Computed values

| Compound | Space group | Case | Functional | Remark | Result |
|---|---|---|---|---|---|
| a-Ga-Zn-O (cation ratio Ga:Zn = 2:1) | - | Zn atom (bonded to 4 O at 1.90 to 2.06 Å), non-defective cell, melt-quench realization 3 | r2SCAN | such values missed their lab check; a learned potential made the glass; the sign means little, as η is near 1 | quadrupole coupling C_Q of ⁶⁷Zn 19.3 MHz; field-gradient asymmetry η 0.96 |
| OH-terminated α-Al2O3(0001) with 15.3 bridging OH nm⁻² | - | band of the Al-O stretch of OH bonded to two Al (mixed with the Al-O stretch of OH bonded to two Al and Ti; the lower in wavenumber of 2 such; one mode per cell) at the reacting site after the step O-SiMe3* + TiCl4 → O-TiCl3* + SiMe3Cl (earlier: SiMe3(NMe2) binds at O-H and loses NMe2 as HNMe2), 1.4 nm² surface cell | PBEsol | not checked against measurements; the product may have lower forms; less sure, as it couples to atoms that were held; rough, from few k-points | infrared intensity (per cell, summed over both in-plane directions) 160 km/mol |
| interstitial Ge in amorphous TaB2 | - | seeded in the largest open-volume sites and relaxed, site-averaged | r2SCAN | a learned potential made the glass | Bader charge of Ge (at rest) -0.21 e; Bader volume of Ge (at rest) 14.4 Å³; magnetic moment of Ge (at rest) 0 μB; distance from Ge to its nearest atom (at rest) 2.10 Å |
| the gas-phase dissociative ionization e⁻ + YEt2(OH) → YEt2⁺ + OH + 2 e⁻ | - | - | CCSD(T)//ωB97X-D3(BJ) | not checked against measurements | thermochemical threshold energy at 0 K 10.77 eV |
| α-cristobalite SiO2(101) with OSiMe3 and OH coverages of 2.4 and 2.4 nm⁻² | - | surface O atom (bonded to H and Si, and to Mo of the adsorbate; 3.4 Å below the adsorbate-free surface's top heavy atom) beside intact adsorbed MoCl5, adsorption density 0.61 nm⁻² | r2SCAN+rVV10 | one of several forms of this termination | bond length O-H 0.97 Å; bond length O-Si 1.68 Å; bond length O-Mo (to the adsorbate) 2.30 Å |
| wurtzite ZnO | - | complex formed by a S-on-O substitution and a N-on-O substitution, charge +2, spin 1/2, about C1 symmetry, nucleus: O with 4 Zn at 1.96 to 1.99 Å, 3.05 Å from the atom with the most spin | r2SCAN on HSE06 geometries | in a test radical the isotropic part was over 25% off the all-electron value | isotropic ¹⁷O hyperfine coupling a -8.62 MHz; axial ¹⁷O hyperfine coupling b (A∥ = a + 2b) -5.29 MHz |
| diamond (C) | - | complex formed by Be on a lattice site and Al on a lattice site, charge 0, spin 1/2, about Cs symmetry, nucleus: Al with 6 C at 1.87 to 2.22 Å and 1 Be at 1.94 Å, part of the defect, 1.97 Å from the atom with the most spin | HSE06 | the isotropic part lacks core polarization | isotropic ²⁷Al hyperfine coupling a -68.4 MHz; axial ²⁷Al hyperfine coupling b (A∥ = a + 2b) 13.2 MHz |
| rutile TiO2 | - | complex formed by a Mg-on-Ti substitution and an Al-on-Ti substitution, charge 0, spin 1/2, about C1 symmetry, nucleus: O with 1 O at 1.33 Å, 1 Al at 1.94 Å, 1 Mg at 2.29 Å and 1 Ti at 2.63 Å, 1.33 Å from the atom with the most spin | PBEsol on HSE06 geometries | a lower, rearranged state exists; the sign means little, as η is near 1 | quadrupole coupling eQVzz/h of ¹⁷O -14.6 MHz |
| shorted MIM capacitor with a wurtzite AlN(0001) dielectric and Pt(111) electrodes | - | 8 cation planes thick, fcc Pt strained to fit the film, abrupt single-domain model, with 1/3 N removed and 1/3 O added for each outermost cation at its top interface, polarized toward the top interface | TASK on r2SCAN+rVV10 geometries | the same calculation in HSE06 missed its lab check; an electrode reconstructed | electron barrier (interface that the polarization points away from) 4.38 eV; electron barrier (interface that the polarization points toward) 3.50 eV; hole barrier (interface that the polarization points away from) 1.60 eV; hole barrier (interface that the polarization points toward) 2.49 eV |
| ferroelectric LiTaO3 | R3c | interstitial Co | r2SCAN | - | Bader charge of the Co atom (defect charge +4) 1.61 e; Bader charge of the Co atom (defect charge +3) 1.41 e; Bader charge of the Co atom (defect charge +2) 1.30 e; Bader charge of the Co atom (defect charge +1) 0.92 e |
| TaC | Fm-3m | Ir migration by the vacancy mechanism, on C's site, paired with a vacancy of C, rich limits set by the pure elements or spontaneous vacancies, ignoring other compounds | r2SCAN | this method missed its lab check; diffusion in real samples may be far faster | activation energy of diffusion with equilibrium vacancies (Ta-rich) 2.96 eV; activation energy of diffusion with equilibrium vacancies (C-rich) 3.59 eV |
| O interstitial in amorphous InGaZnO4 (cooling rate 3 K/ps) | - | at a site where it rests at charge 0 as a peroxide ion, with O bonded to In at 2.19 Å, In at 2.22 Å, Zn at 2.26 Å, and O bonded to Ga at 2.10 Å, Zn at 2.11 Å | HSE06 | a learned potential made the glass; not checked against measurements, and a related check on crystals missed; a single hole may be bound too weakly; one site in one model | effective correlation energy U -0.36 eV |
| oxygen vacancy in amorphous In–Mg–Zn–O (In:Mg:Zn = 3:1:2) | - | mean across sites | HSE06 | a learned potential made the glass; not checked against measurements; the RPA puts such levels lower in energy; leaves out sites that trap nothing, so probably too deep for the whole film; some of its traps are shallow in r2SCAN, and may ionise in a larger cell | transition level below conduction band (+2/0) -0.37 eV; transition level below conduction band (+2/0, after any downhill hop at each charge) -0.50 eV; transition level below conduction band (+2/0, with both charges kept at one site) -0.17 eV |
| aqueous-phase hydrolysis of the Ti-O linkage by water in the Ti(OH)3-OTi(OH)3 cluster representing TiO2 | - | hydrolysis route, +1 explicit H2O, neat water | ωB97M-V/SMD//B3LYP-D4 | this method missed its lab check; includes the metal's uptake of water; the metal may hold too few waters; forms with a further bridge, which can be much lower, were left out | Gibbs energy of the reactant complex relative to the separated reactants (25 °C) 11.0 kJ/mol; Gibbs energy of the transition state relative to the separated reactants (Ti-O breaks, 25 °C) 43.7 kJ/mol; Gibbs energy of the product complex relative to the separated reactants (25 °C) 38.0 kJ/mol |
| reaction Ti(CH3)(Cp)* → Ti(Cp)* + CH3* on Si/Ti-terminated Ti5Si3(0001) | - | - | harmonic transition-state theory on RPBE//rev-vdW-DF2 | the program warned about an electronic state | log10 of the forward rate constant in s⁻¹ (200 °C) 9.9; log10 of the forward rate constant in s⁻¹ (300 °C) 10.5; log10 of the forward rate constant in s⁻¹ (400 °C) 11.0; log10 of the backward rate constant in s⁻¹ (300 °C, per site at unit coverages) -0.6 |
| Si(100)-(2×1), with one Cl on each dimer atom | - | surface Cl atom (bonded to Si of the adsorbate; 1.7 Å above the adsorbate-free surface's top heavy atom) beside reacted SiF2 (turned into ClF2Si (with Cl from the slab, on Si)), coverage 0.85 per nm² | r2SCAN on r2SCAN+rVV10 geometries | other products may be lower | Bader charge of Cl (ground state) -0.73 e; Bader charge of Cl (with the core hole, counting its charge) 0.04 e |